{"formula": "MnFe3Si4", "sg": "R3", "case": "-1.6% biaxial strain in the (0001) plane", "xc": "DFT (PBEsol)", "lattice strain perpendicular to the (0001) planes [%]": 0.945}
{"formula": "STaTe3Zr", "sg": "P3m1", "case": "(0001) biaxial strain, ε = +3%", "xc": "r²SCAN+D3(BJ)", "lattice strain perpendicular to the (0001) planes [%]": -1.776}
{"formula": "CoPt2Ni9", "sg": "P-3m1", "case": "-1% biaxial strain in the (0001) plane", "xc": "DFT (PBEsol)", "lattice strain perpendicular to the (0001) planes [%]": 0.672}
{"formula": "Co2Ga2Ge", "sg": "P-3m1", "case": "(0001) biaxial strain, ε = +2%", "xc": "r2SCAN meta-GGA", "lattice strain perpendicular to the (0001) planes [%]": -1.075}
{"formula": "PbSb2O6", "sg": "P-31m", "case": "-4.5% biaxial strain in the (0001) plane", "xc": "r2SCAN meta-GGA", "lattice strain perpendicular to the (0001) planes [%]": 5.304}
{"formula": "Fe3CoSi4", "sg": "R3", "case": "+1.2% biaxial strain in the (0001) plane", "xc": "DFT (PBEsol)", "lattice strain perpendicular to the (0001) planes [%]": -0.700}
{"formula": "α-lithium nitride", "case": "(0001) biaxial strain, ε = +1.2%", "xc": "DFT (PBEsol)", "lattice strain perpendicular to the (0001) planes [%]": -0.113}
{"formula": "HfS3Se5Sn3", "sg": "P3m1", "case": "(0001) biaxial strain, ε = -2%", "xc": "r²SCAN+rVV10", "lattice strain perpendicular to the (0001) planes [%]": 1.391}
{"formula": "Pt4S3Se7Sn", "sg": "P3m1", "case": "(0001) biaxial strain, ε = -0.75%", "xc": "HSE06+D3", "lattice strain perpendicular to the (0001) planes [%]": 1.557}
{"formula": "rhombohedral phosphorus", "case": "(0001) biaxial strain, ε = -1%", "xc": "r²SCAN+D3(BJ)", "lattice strain perpendicular to the (0001) planes [%]": 0.628}
{"formula": "S2Se2VZr", "sg": "P-3m1", "case": "(0001) biaxial strain, ε = +1%", "xc": "rev-vdW-DF2", "lattice strain perpendicular to the (0001) planes [%]": -0.484}
{"formula": "Co5Ir2", "sg": "R-3m", "case": "(0001) biaxial strain, ε = +2.25%", "xc": "DFT (PBEsol)", "lattice strain perpendicular to the (0001) planes [%]": -1.283}
{"formula": "Co4Ge2Ni", "sg": "R-3m", "case": "(0001) biaxial strain, ε = +0.75%", "xc": "DFT (PBEsol)", "lattice strain perpendicular to the (0001) planes [%]": -0.452}
{"formula": "Ba3O9Y4", "sg": "R3", "case": "(0001) biaxial strain, ε = -1.2%", "xc": "DFT (PBEsol)", "lattice strain perpendicular to the (0001) planes [%]": 0.770}
{"formula": "As2CdLaLi", "sg": "P3m1", "case": "(0001) biaxial strain, ε = -0.75%", "xc": "HSE06 hybrid DFT", "lattice strain perpendicular to the (0001) planes [%]": 0.504}
{"formula": "Cu2PdTe6", "sg": "P-31m", "case": "(0001) biaxial strain, ε = +1.5%", "xc": "r2SCAN meta-GGA", "lattice strain perpendicular to the (0001) planes [%]": -1.398}